1. Zn₂Mg₃S₅ (space group I4/mmm), silver-on-magnesium substitution (site 2 of 2), 6.67% Ag substitution: r2SCAN length of lattice vector a 3.641 Å, lattice constant c 25.95 Å, avg. dopant–NN distance (6 neighbors) 2.650 Å, per-atom volume change ΔV/V0 0.831 %
2. In₃PSb₂ (space group I4̄m2), (1 0 0) surface, 6.8 Å slab: PBE ⟨dNN⟩ 2.728 Å, slab thickness between the outermost nuclei 5.260 Å, minimum interatomic distance 2.580 Å
3. lanthanum monoantimonide, thin film exposing the (001) face, thickness ≈ 13 Å: HSE06 (remark: doubtful: this k-mesh is coarse for a metal) work function Φ 3.90 eV
4. Mn₃Se₂Te (space group P3̄m1), chlorine-on-tellurium substitution, on 1 of 6 sublattice sites: MACE-MPA-0 (machine-learned potential) ΔE_sub -0.63 eV
5. Al₃PAs₂ (space group P3m1), (112̄0) surface, 4.0 Å slab: r2SCAN+D3(BJ) EA 3.62 eV
6. Hf2TiC3 (space group Immm), (001) surface, 14.3 Å film: r2SCAN work function Φ 3.43 eV
7. PbBaSO₆ (space group F4̄3m), neutral barium vacancy, relative to the pure elements, supercell of 36 atoms: r2SCAN+rVV10 (remark: doubtful: it includes the strain energy of another functional's geometry) formation enthalpy 8.40 eV
8. Nb3Te4 (space group P63/m), (0001) surface, 9.0 Å film: r2SCAN+rVV10 N(E) within ~0.2 eV of EF 0.890 states/eV per atom